Computed values

* cubic Ba2 O6 Ti1 Zr1 (Fm-3m, no. 225), +2% uniaxial deformation along [001]: LDA ρ_calc 6.340 g/cc, average nearest-neighbor distance ⟨dNN⟩ 2.153 Å, minimum first-shell distance around Zr 2.075 Å, longest Zr–neighbour distance in the first coordination sphere 2.115 Å, average lateral strain -0.434 %
* hexagonal Se1 Te1 W1 (P-6m2, no. 187), constrained to the ReSeTe lattice: LDA computed energy gap 0.43 eV
* tetragonal Al1 C2 Ni6 Zn1 (P4/mmm, no. 123): MACE-MPA-0 (machine-learned potential) elastic stiffness coefficient c44 47.22 GPa
* hexagonal C2 Ta1 Ti3 (P6_3/mmc, no. 194): r2SCAN enthalpy of formation -0.70 eV per atom